Crystal  Symmetry  System  Method  Computed band gap Eg [eV]  observed
WMoBa₂O₈  I4̄  -  HSE06@PBE  6.0  -
NbVO₄  I4̄m2  FM  MS2  0.0  -
SiCO₄  C222₁  uniaxially strained by -3.6% along [001], zero transverse strain  PBEsol  6.5  -
Cd6SSe5  Cm  -  revTPSS  0.8  -
Ru2CoNiAl4  Cmmm  -3% biaxial strain in the (001) plane  SCAN  0.0  -
InGaP2  P3m1  -0.8% uniaxial strain along [0001]  PBE0@PBE  2.1  InGaP2 (phase not stated): band gap 1.83 eV (p-type layer in tandem cell)
ordered Hf₀.₂₅Zr₀.₇₅Se₂  P3̄m1  -  r²SCAN+rVV10  0.6  -
SnSi5C6  Cm  -1.2% biaxial strain in the (001) plane  HSE06@PBE  1.6  -